Calculated properties

r²SCAN gives CoPd2PtTe6 in R-3 (at 2 GPa) a volumetric strain of -2.554 %.
HSE06+D3 gives hexagonal FeN3O3Br in P63mc (at 1 GPa) a volumetric strain of -7.908 %.
r²SCAN predicts that trigonal CoAuCu4Sn6 in P-3m1 (at 5 GPa) has a volumetric strain of -4.525 %.
HSE06 gives Ga3Al5PAs7 in R3m (at 1.5 GPa) a volumetric strain of -1.868 %.
r²SCAN predicts that rhombohedral Au6Al in R-3 (at 10 GPa) has a volumetric strain of -6.396 %.
r²SCAN gives tetragonal SiGe7 in P-4m2 (at 1.5 GPa) a volumetric strain of -1.891 %.
r²SCAN gives tetragonal In5N3As2 in I4/mmm (at 3 GPa) a volumetric strain of -3.322 %.
r²SCAN+rVV10 predicts that Li2MoTe4 in I-42m (at 1 GPa) has a volumetric strain of -5.809 %.
r²SCAN predicts that trigonal Pd7Ni2Sn2Sb in P-3m1 (at 12 GPa) has a volumetric strain of -5.917 %.
r²SCAN+D3(BJ) predicts that tetragonal SeO3 (selenium trioxide) in P-421c (at 2 GPa) has a volumetric strain of -8.302 %.
r²SCAN+D3(BJ) gives trigonal C6H10O3 in P32 (at 6 GPa) a volumetric strain of -20.20 %.
r²SCAN predicts that Pt3AuSn8 in R-3 (at 3 GPa) has a volumetric strain of -2.978 %.
r²SCAN gives tetragonal Fe4CoNi15 in P4/mmm (at 3 GPa) a volumetric strain of -1.386 %.
r²SCAN gives tetragonal Lu2IrCo in P4/mmm (at 2.5 GPa) a volumetric strain of -1.846 %.
PBEsol predicts that hexagonal CdO (cadmium oxide) in P63mc (at 8 GPa) has a volumetric strain of -6.620 %.
r²SCAN gives tetragonal Hg2SnS2Te in I4/mmm (at 1.5 GPa) a volumetric strain of -2.708 %.
r²SCAN gives trigonal Ti6Y2N in P-3m1 (at 1.5 GPa) a volumetric strain of -1.793 %.
HSE06 gives rhombohedral Pb4SnSe5 in R-3m (at 3 GPa) a volumetric strain of -5.120 %.
r²SCAN gives tetragonal FeNi9Zn2 in P4/mmm (at 7.5 GPa) a volumetric strain of -3.468 %.
r²SCAN+D3(BJ) gives 1T-molybdenum disulphide (at 2 GPa) a volumetric strain of -3.695 %.
HSE06 predicts that tetragonal SrCu2SiS4 in P-42c (at 6 GPa) has a volumetric strain of -7.928 %.
PBEsol predicts that tetragonal ReRh5Ni2 in I4/mmm (at 4 GPa) has a volumetric strain of -1.367 %.
r²SCAN gives Sc4IrAg2Zn in R-3m (at 4 GPa) a volumetric strain of -3.543 %.
r²SCAN+D3(BJ) gives triclinic C10H24Cu2N4O8 in P-1 (at 8 GPa) (remark: not the ground state) a volumetric strain of -19.05 %.
HSE06 gives tetragonal MgTl2CdF6 in P4/mmm (at 6 GPa) a volumetric strain of -7.016 %.
r²SCAN predicts that rhombohedral Ti2V2C3 in R3m (at 6 GPa) has a volumetric strain of -2.593 %.
r²SCAN gives Zr4Ir2Co in R-3m (at 16 GPa) a volumetric strain of -8.267 %.
HSE06+D3 gives hexagonal Kr (krypton) in P63/mmc (at 1 GPa) a volumetric strain of -22.89 %.
r²SCAN gives In5N2P2Sb in R3m (at 1 GPa) a volumetric strain of -1.334 %.
r²SCAN+rVV10 gives trigonal Sn2Re2Se5Te3 in P3m1 (at 2 GPa) a volumetric strain of -4.554 %.
r²SCAN gives rhombohedral Zr5N4 in R-3m (at 15 GPa) a volumetric strain of -5.950 %.
HSE06 predicts that rhombohedral BaOsF6 in R-3m (at 10 GPa) has a volumetric strain of -12.40 %.